{"formula": "clean Rh(111)", "case": "band of the umbrella of CH3 bonded to Al and Rh (one mode per cell) at the reacting site before the step Cl* + AlMe2* → AlMe2Cl (earlier: AlMe2Cl monomer dissociates at its bond to Cl), 1.0 nm² cell", "xc": "DFT-PBEsol", "remark": "such values missed their lab check in r2SCAN+rVV10", "ω_harm [cm^-1]": 1148}
{"formula": "(0001)-oriented β-Si₃N₄ with 6.0 NH₂ and 6.0 NH surface species per nm²", "case": "band of the bend of CH bonded to two C and Ru (the 6th highest in wavenumber of 7 such; 2 modes per cell) at the reacting site after the step Ru(chd)(CO)3 → Ru(chd)(CO)2* + CO (chd = 1,3-cyclohexadiene), 1.5 nm² cell", "xc": "DFT-PBEsol", "remark": "such values missed their lab check in r2SCAN+rVV10; the product may have lower forms", "harmonic band position averaged over modes with intensities as weights [cm^-1]": 909}
{"formula": "Q³ α-cristobalite SiO₂(101) surface (4.9 SiOH nm⁻²)", "case": "band of the skeletal bend at C bonded to O and Ru (mixed with the skeletal bend at Ru bonded to seven C and O; skeletal bend at CH bonded to two C and Ru; the highest in wavenumber of 3 such; 2 modes per cell) at the reacting site after the step O-H* + RuCpEt(CO)2 → O-Ru(C5H5)(CO)2* + C2H6, 1.6 nm² cell", "xc": "DFT-PBEsol", "remark": "such values missed their lab check in r2SCAN+rVV10; the product may have lower forms", "harmonic band position averaged over modes with intensities as weights [cm^-1]": 570}
{"formula": "hydroxylated α-Al₂O₃(0001) (15.3 bridging OH/nm²)", "case": "band of the O-H stretch of weakly hydrogen-bonded OH bonded to two Al (the higher in wavenumber of 2 such; one mode per cell) at the reacting site before the step O-SiMe3* + Al2Me6 → O-Al2Me5* + SiMe4 (earlier: SiMe3(NMe2) binds at O-H and loses NMe2 as HNMe2), 1.4 nm² cell", "xc": "r2SCAN+rVV10", "remark": "such values missed their lab check in r2SCAN+rVV10", "ω_harm [cm^-1]": 3890, "harmonic frequency with H replaced by D [cm^-1]": 2831}
{"formula": "wurtzite AlN", "sg": "P63mc", "case": "B on Al's site next to Ge on Al's site, charge +1, Cs symmetry, local vibrational mode: the highest of 2, mostly of atoms other than the defect's B, in a phonon gap", "xc": "HSE06 at r2SCAN's lattice", "remark": "its lab check passed, but had no case like this", "harmonic vibrational wavenumber [cm^-1]": 607}
{"formula": "wurtzite gallium mononitride", "case": "B–S defect pair (B_Ga–S_N), charge +1, Cs symmetry, local vibrational mode: the 2nd highest of 8", "xc": "RPBE at r2SCAN's lattice", "harmonic vibrational wavenumber [cm^-1]": 807}
{"formula": "amorphous InGaZnO₄ slab bearing 6.9 OH per square nanometer of surface", "case": "band of the Ga-O stretch of OH bonded to Ga (one mode per cell) at the reacting site after the step O-SiH2(NEt2)* + H2O → O-SiH2(OH)* + HNEt2 (earlier: SiH2(NEt2)2 binds at O-H and loses NEt2 as HNEt2), 1.2 nm² cell", "xc": "r2SCAN+rVV10", "remark": "such values missed their lab check in r2SCAN+rVV10; one small patch, and a learned potential made the glass; the product may have lower forms", "ω_harm [cm^-1]": 610, "harmonic frequency with H replaced by D [cm^-1]": 577}
{"formula": "zinc-blende gallium monoarsenide", "case": "Se–H defect pair (Se_As–Hᵢ), charge 0, C3v symmetry, local vibrational mode: the 2nd highest of 2, a bend or wag of H across its bond to Ga, 2-fold degenerate", "xc": "RPBE at r2SCAN's lattice", "ω_harm (64-site cell, 1 k-point) [cm^-1]": 692}
{"formula": "4H-carborundum", "case": "S–Si defect pair (S_C–Si_C), 4H polytype, charge 0, C1 symmetry, local vibrational mode: the highest of 3, in a phonon gap", "xc": "DFT-r2SCAN", "remark": "its lab check passed, but had no case like this", "harmonic vibrational wavenumber [cm^-1]": 687, "harmonic vibrational frequency with silicon-30 substituted for the defect's silicon-28 atom [cm^-1]": 676}
{"formula": "Si(100)-(2×1), with one Cl on each dimer atom", "case": "band of the Si-Cl stretch of Cl bonded to Si (the higher in wavenumber of 2 such; one mode per cell), 1.2 nm² cell", "xc": "rev-vdW-DF2", "ω_harm [cm^-1]": 567}
{"formula": "hexagonal La2O3", "sg": "P-3m1", "case": "Al on La's site next to a vacancy of La, charge -3, C1 but nearly Cs symmetry, local vibrational mode: the highest of 4", "xc": "HSE06 at r2SCAN's lattice", "remark": "its lab check passed, but had no case like this", "harmonic vibrational wavenumber [cm^-1]": 695}
{"formula": "clean Mo(110)", "case": "band of the C-H stretch of CH3 bonded to N (the higher in wavenumber of 2 such; 2 modes per cell) at the reacting site before the step NMe2* + H* → HNMe2 (earlier: HNMe2 dissociates at a bond to H), 1.1 nm² cell", "xc": "DFT-PBEsol", "remark": "such values missed their lab check in r2SCAN+rVV10", "harmonic band position averaged over modes with intensities as weights [cm^-1]": 2909}
{"formula": "clean Ru(0001)", "case": "band of the skeletal bend at N bonded to two C and two Ru (mixed with the skeletal bend at Ru bonded to N and 9 Ru; torsion of CH3 bonded to N; the lower in wavenumber of 2 such; one mode per cell) at the reacting site after the step Ta(NMe2)5 → Ta(NMe2)4* + NMe2*, 1.0 nm² cell", "xc": "r2SCAN+rVV10", "remark": "such values missed their lab check in r2SCAN+rVV10; the product may have lower forms", "ω_harm [cm^-1]": 321, "harmonic frequency with H replaced by D [cm^-1]": 301}
{"formula": "hydroxylated monoclinic HfO2(-111), with 2.3 terminal OH and 2.3 bridging OH per nm²", "case": "band of the bend of OH bonded to two Hf (the 4th highest in wavenumber of 6 such; one mode per cell) at the reacting site after the step O-H* + TaCl5 → O-TaCl4* + HCl, 1.3 nm² cell", "xc": "r2SCAN+rVV10", "remark": "such values missed their lab check in r2SCAN+rVV10; the product may have lower forms", "ω_harm [cm^-1]": 878, "harmonic frequency with H replaced by D [cm^-1]": 647}
{"formula": "tetragonal rutile tin(IV) oxide", "case": "N–N defect pair (N_O–N_O), charge -1, Cs but nearly C2h symmetry, local vibrational mode: the highest of 2, mainly a stretch of Sn-N", "xc": "DFT-r2SCAN", "remark": "its lab check passed, but had no case like this", "harmonic vibrational wavenumber [cm^-1]": 838, "harmonic wavenumber ν̃ with both of the defect's nitrogen-14 atoms replaced by nitrogen-15 [cm^-1]": 816, "harmonic wavenumber ν̃ with a nearby oxygen-16 atom replaced by oxygen-18 [cm^-1]": 834}
{"formula": "zinc-blende aluminium arsenide", "case": "C–vacancy defect pair (C_As–V_As), charge +2, Cs symmetry, local vibrational mode: the 8th highest of 8, mostly of atoms other than the defect's C, in a phonon gap", "xc": "DFT-r2SCAN", "remark": "its lab check passed, but had no case like this; the structure may be metastable in r2SCAN", "harmonic vibrational wavenumber [cm^-1]": 260, "harmonic frequency with ¹³C substituted for ¹²C at the defect C atom [cm^-1]": 259}
{"formula": "alpha-quartz germanium(IV) oxide", "case": "N–H defect pair (N_O–Hᵢ), charge +1, C1 symmetry, local vibrational mode: the 2nd highest of 3, a bend or wag of H across its bond to N", "xc": "HSE06 at r2SCAN's lattice", "harmonic vibrational wavenumber [cm^-1]": 1174}
{"formula": "cubic indium monophosphide", "sg": "#216", "case": "P–P defect pair (P_In–P_In), charge 0, C1 symmetry, local vibrational mode: the 3rd highest of 15 found about its light atoms", "xc": "DFT-r2SCAN", "remark": "further local modes may be missing", "harmonic vibrational wavenumber [cm^-1]": 378, "ω_harm (64-site cell, 1 k-point) [cm^-1]": 373}
{"formula": "Si0.5Ge0.5(100)-(2×1), with one H on each dimer atom", "case": "band of the antisymmetric N-C stretch of CH3 bonded to N (3 modes per cell) at the reacting site after the step Si-H* + Hf(NMe2)4 → Si-Hf(NMe2)3* + HNMe2, 1.2 nm² cell", "xc": "rev-vdW-DF2", "remark": "one random arrangement of the alloy; the product may have lower forms", "harmonic band position averaged over modes with intensities as weights [cm^-1]": 1155}
{"formula": "bixbyite In2O3", "sg": "Ia-3", "case": "S on O's site, charge +2, C1 symmetry, local vibrational mode: the only one, mainly a stretch of O-S", "xc": "RPBE at r2SCAN's lattice", "remark": "its lab check passed, but had no case like this", "harmonic vibrational wavenumber [cm^-1]": 719}
{"formula": "diamond-cubic Ge", "sg": "Fd-3m", "case": "Al on Ge's site next to interstitial F, at the measured lattice, charge 0, C1 but nearly Cs symmetry, local vibrational mode: the 3rd highest of 4, an asymmetric Ge-Al-Ge stretch", "xc": "DFT-PBEsol", "remark": "the cell may be too small", "ω_harm (64-site cell, 1 k-point) [cm^-1]": 385}
{"formula": "wurtzite ZnO", "sg": "P63mc", "case": "Cu on Zn's site next to S on O's site, charge +2, C1 symmetry, local vibrational mode: the 2nd highest of 3 found about its light atoms, in a phonon gap", "xc": "HSE06 at r2SCAN's lattice", "remark": "its lab check passed, but had no case like this", "harmonic vibrational wavenumber [cm^-1]": 300}
{"formula": "clean Ir(111)", "case": "band of the Zn-C stretch of CH2 bonded to C and Zn (one mode per cell) at the reacting site after the step ZnEt2 → ZnEt* + Et*, 1.0 nm² cell", "xc": "DFT-PBEsol", "remark": "such values missed their lab check in r2SCAN+rVV10; the product may have lower forms", "ω_harm [cm^-1]": 510}
{"formula": "2H-moly disulfide", "case": "Nb–O defect pair (Nb_Mo–O_S), 2H polytype, at the measured lattice, charge -1, Cs symmetry, local vibrational mode: the 3rd highest of 4", "xc": "DFT-r2SCAN", "remark": "may lie within the host's longitudinal optical band", "harmonic vibrational wavenumber [cm^-1]": 486}
{"formula": "monoclinic zirconium(IV) oxide", "case": "C–Ca defect pair (C_O–Ca_Zr), charge -1, at a 3-fold site of O, C1 symmetry, local vibrational mode: the only one, mainly a stretch of O-C", "xc": "RPBE at r2SCAN's lattice", "remark": "its lab check passed, but had no case like this", "harmonic vibrational wavenumber [cm^-1]": 918}